Calculated properties

Si–P bond cleavage of the SiF3–PH2 cluster (P-doped Si model) by HF2⁻ in water, 3 further explicit waters, etchant at 1 mol/L, associative path; DLPNO-CCSD(T)/CBS//B3LYP-D4 plus ωB97M-V/SMD solvation (remark: this method missed its lab check; in ωB97M-V/SMD it lies below a neighboring minimum, so is no barrier from that side); G(TS4) − G(separated reactants) for Si-P cleavage at 25 °C -112.9 kJ mol⁻¹
the aqueous cleavage of the Si-N bond of Si(NH2)F2-NHSiH3 (a cluster model of silicon nitride) by HF with H3PO4, 3 further explicit waters, etchant at 1 mol/L, its parts already together, associative path; r2SCAN-D4/SMD//B3LYP-D4 (remark: this method missed its lab check; no saddle was found, so a constrained structure stands in for it; in ωB97M-V/SMD it lies below a neighboring minimum, so is no barrier from that side); G(TS4) − G(separated reactants) for Si-O cleavage at 25 °C -31.5 kJ mol⁻¹
Si–Sb bond breaking in the Sb-doped Si model cluster SiF3–SbH2 by HF2⁻ in water, 3 further explicit waters, etchant at 1 mol/L, associative path; LC-ωPBE-D3(BJ)/SMD//B3LYP-D4 (remark: this method missed its lab check); Gibbs free energy of the fourth transition state (H transfer) relative to the separated reactants at 25 °C -2.5 kJ mol⁻¹; free energy of the product complex with respect to the isolated reactants at 25 °C -112.9 kJ mol⁻¹
aqueous oxidation of the Si-H bond of SiH2(NH2)-H (a cluster model of hydrogen-rich nitride or polysilazane) by HO2⁻, 3 further explicit waters, etchant at 1 mol/L, multistep oxidation; ωB97M-V/SMD//B3LYP-D4 (remark: this method missed its lab check; probably too high, as this functional overestimates saddles with a long O-O bond); Gibbs energy of the fourth transition state relative to the separated reactants (H-O forms, Si-H breaks and O-O breaks, 25 °C) 52.1 kJ/mol
Si–Si bond scission by HF2⁻ in water for the silicon model cluster SiH2(SiH3)–SiH3, 6 further explicit waters, etchant at 1 mol/L, associative path; LC-ωPBE-D3(BJ)/SMD//B3LYP-D4 (remark: this method missed its lab check; in ωB97M-V/SMD it lies below a neighboring minimum, so is no barrier from that side); Gibbs free energy of the fourth transition state (2 H transfers) relative to the separated reactants at 25 °C 114.4 kJ mol⁻¹
the aqueous cleavage of the Ge-O bond of GeF3-OSi(OH)3 (a cluster model of a silicate of Ge) by F⁻, 3 further explicit waters, etchant at 1 mol/L, associative path; ωB97M-V/C-PCM//B3LYP-D4 (remark: this method missed its lab check); G(TS4) − G(separated reactants) for Ge-O cleavage at 25 °C -64.2 kJ mol⁻¹; free energy of the product complex with respect to the isolated reactants at 25 °C -94.6 kJ mol⁻¹
Si–Si bond cleavage in the silicon cluster model SiHF2-SiH3 by HF2⁻ in the presence of NH4⁺ in aqueous solution, 3 further explicit waters, etchant at 1 mol/L, its parts already together, associative path; DLPNO-CCSD(T)/CBS//B3LYP-D4 plus ωB97M-V/SMD solvation (remark: this method missed its lab check; in ωB97M-V/SMD it lies below a neighboring minimum, so is no barrier from that side); Gibbs free energy of the fourth transition state (2 H transfers) relative to the separated reactants at 25 °C 38.2 kJ mol⁻¹
the aqueous oxidation of the Si-H bond of SiH(NH2)2-H (a cluster model of hydrogen-rich nitride or polysilazane) by H2O2, 3 further explicit waters, etchant at 1 mol/L, multistep oxidation; ωB97M-V/C-PCM//B3LYP-D4 (remark: this method missed its lab check); Gibbs free energy of the fourth transition state (3 H transfers) relative to the separated reactants at 25 °C 38.9 kJ mol⁻¹; ΔG for forming the fourth intermediate, an adduct, from the isolated reactants at 25 °C -34.0 kJ mol⁻¹; free energy of the product complex with respect to the isolated reactants at 25 °C -457.7 kJ mol⁻¹
aqueous Si-O scission with OH⁻ as the etching species (SiF3-OSi(OH)3 cluster for SiO2), 6 further explicit waters, etchant at 1 mol/L, associative path; LC-ωPBE-D3(BJ)/SMD//B3LYP-D4 (remark: this method missed its lab check; in ωB97M-V/SMD it lies below a neighboring minimum, so is no barrier from that side); Gibbs free energy of the fourth transition state (2 H transfers) relative to the separated reactants at 25 °C -40.0 kJ mol⁻¹; Gibbs energy of the hydrogen-transfer transition state TS5 referenced to infinitely separated reactants at 25 °C -39.1 kJ mol⁻¹
Ge–O bond cleavage in Ge(OH)-OGeOH (a cluster model of GeO) by F⁻ in aqueous solution, 3 further explicit waters, etchant at 1 mol/L, associative path; LC-ωPBE-D3(BJ)/SMD//B3LYP-D4 (remark: this method missed its lab check); Gibbs energy of the fourth transition state relative to the separated reactants (Ge-F forms and Ge-O breaks, 25 °C) 43.9 kJ/mol; free energy of the product complex with respect to the isolated reactants at 25 °C -20.9 kJ mol⁻¹
aqueous cleavage of the Si-O bond of SiF3-OAl(OH)3⁻ (a cluster model of a silicate of Al) by HF with H3O⁺, 3 further explicit waters, etchant at 1 mol/L, its parts already together, associative path; LC-ωPBE-D3(BJ)/SMD//B3LYP-D4 (remark: this method missed its lab check; in ωB97M-V/SMD it lies below a neighboring minimum, so is no barrier from that side; includes the metal's uptake of water; the metal may hold too few waters; forms with a further bridge, which can be much lower, were left out); Gibbs free energy of the fourth transition state (H transfer) relative to the separated reactants at 25 °C -49.4 kJ mol⁻¹
attack of H2O2 on the Si-N bond of the silicon nitride model cluster Si(NH2)3-N(SiH3)2 in aqueous solution, cleaving it with the O-O bond of H2O2 preserved, 3 further explicit waters, etchant at 1 mol/L, associative path; ωB97M-V/SMD//B3LYP-D4 (remark: this method missed its lab check; no saddle was found, so a constrained structure stands in for it); G(TS4) − G(separated reactants) for Si-N cleavage at 25 °C 58.0 kJ mol⁻¹
aqueous Si-O bond scission in Si(NH2)3-OSiH3, a silicon oxynitride cluster, by HF in the presence of HCl, 3 further explicit waters, etchant at 1 mol/L, its parts already together, associative path; PBE0-D3(BJ)/SMD//B3LYP-D4 (remark: this method missed its lab check); Gibbs free energy of the fourth transition state (H transfer) relative to the separated reactants at 25 °C -62.8 kJ mol⁻¹; ΔG for forming the fourth intermediate, an adduct, from the isolated reactants at 25 °C -58.9 kJ mol⁻¹; free energy of the product complex with respect to the isolated reactants at 25 °C -142.4 kJ mol⁻¹
aqueous-phase scission of the silicon–nitrogen bond in SiF3-NHSi(CH3)3 (a molecular model for SiCN) by HF, 3 further explicit waters, etchant at 1 mol/L, associative path; LC-ωPBE-D3(BJ)/SMD//B3LYP-D4 (remark: this method missed its lab check); ΔG‡ of TS4 measured from the separated reactants at 25 °C (Si–N scission and H transfer) 16.2 kJ mol⁻¹; free energy of the product complex with respect to the isolated reactants at 25 °C -75.6 kJ mol⁻¹
cleavage of the Ge–Ge bond in the Ge cluster model Ge(OH)2F-GeH3 by aqueous HF2⁻, 3 further explicit waters, etchant at 1 mol/L, associative path; ωB97M-V/SMD//B3LYP-D4 (remark: this method missed its lab check; in ωB97M-V/SMD it lies below a neighboring minimum, so is no barrier from that side); Gibbs free energy of the fourth transition state (H transfer) relative to the separated reactants at 25 °C 114.8 kJ mol⁻¹
Si–O bond cleavage in Si(OSiH3)F2-OSiH3 (a cluster model of SiO2) by F⁻ in aqueous solution, 6 further explicit waters, etchant at 1 mol/L, associative path; r2SCAN-D4/SMD//B3LYP-D4 (remark: this method missed its lab check); Gibbs free energy of the fourth transition state (H transfer) relative to the separated reactants at 25 °C 9.9 kJ mol⁻¹; ΔG for forming the fourth intermediate, an adduct, from the isolated reactants at 25 °C 15.4 kJ mol⁻¹; ΔG(TS5, Si-O breaking) at 25 °C relative to separated reactants 20.8 kJ mol⁻¹; free energy of the product complex with respect to the isolated reactants at 25 °C -11.4 kJ mol⁻¹
neutral aqueous hydrolysis of Si(NH2)3–N(CH3)SiH3 (a cluster mimicking SiCN) at the Si–N bond, 3 further explicit waters, in pure water, associative path; ωB97M-V/SMD//B3LYP-D4 (remark: this method missed its lab check; in ωB97M-V/SMD it lies below a neighboring minimum, so is no barrier from that side); Gibbs free energy of the fourth transition state (H transfer) relative to the separated reactants at 25 °C 27.1 kJ mol⁻¹
aluminum silicate model compound SiF3-OAl(OH)2(H2O) undergoing Si–O cleavage by OH⁻ in aqueous medium, 3 further explicit waters, etchant at 1 mol/L, associative path; PBE0-D3(BJ)/SMD//B3LYP-D4 (remark: this method missed its lab check; no saddle was found, so a constrained structure stands in for it; includes the metal's uptake of water; the metal may hold too few waters; forms with a further bridge, which can be much lower, were left out); G(TS4) − G(separated reactants) for Si-O cleavage at 25 °C -39.7 kJ mol⁻¹
H2O2-mediated Hf–O bond scission in the HfO2 model cluster HfF3-OHf(OH)3 in water without cleavage of the etchant's O–O bond, 3 further explicit waters, etchant at 1 mol/L, a path on which the metal first binds the new group; PBE0-D3(BJ)/SMD//B3LYP-D4 (remark: this method missed its lab check; includes the metal's uptake of water; the metal may hold too few waters; forms with a further bridge, which can be much lower, were left out); G(TS4) − G(separated reactants) for Hf-O cleavage at 25 °C -56.9 kJ mol⁻¹; free energy of the product complex with respect to the isolated reactants at 25 °C -85.9 kJ mol⁻¹
rupture of the Ge–N bond of GeF3-NHGe(OH)3 (a molecular model of the oxidised surface of germanium nitride) by the HF2⁻ anion in water, 3 further explicit waters, etchant at 1 mol/L, associative path; r2SCAN-D4/SMD//B3LYP-D4 (remark: this method missed its lab check); Gibbs energy of the fourth transition state relative to the separated reactants, Ge-F forms and H transfer, 25 °C -43.2 kJ mol⁻¹; ΔG for forming the fourth intermediate, an adduct, from the isolated reactants at 25 °C -105.9 kJ mol⁻¹; Gibbs free energy change from the isolated reactants to the fifth transition state, which involves 2 hydrogen transfers, at 25 °C -89.3 kJ mol⁻¹; G(fifth intermediate, adduct) − G(separated reactants) at 25 °C -108.4 kJ mol⁻¹; Gibbs energy of the sixth transition state relative to the separated reactants (Ge-N breaks and H transfer, 25 °C) -54.6 kJ/mol; free energy of the product complex with respect to the isolated reactants at 25 °C -128.4 kJ mol⁻¹
SiF3-N(SiH3)2 + HF reaction in water (Si–N bond breaking, silicon nitride cluster model), 1 further explicit water, etchant at 1 mol/L, associative path; DLPNO-CCSD(T)/CBS//B3LYP-D4 plus ωB97M-V/SMD solvation (remark: this method missed its lab check; no saddle was found, so a constrained structure stands in for it); G(TS4) − G(separated reactants) for Si-N cleavage at 25 °C 5.0 kJ mol⁻¹
reaction in which HF2⁻, accompanied by NH4⁺, splits the Si–N bond of the silicon nitride model fragment Si(NHSiH3)(NH2)2-NHSiH3 in an aqueous medium, 3 further explicit waters, etchant at 1 mol/L, its parts already together, associative path; ωB97M-V/SMD//B3LYP-D4 (remark: this method missed its lab check; in ωB97M-V/SMD it lies below a neighboring minimum, so is no barrier from that side); Gibbs free energy of the fourth transition state (H transfer) relative to the separated reactants at 25 °C -21.5 kJ mol⁻¹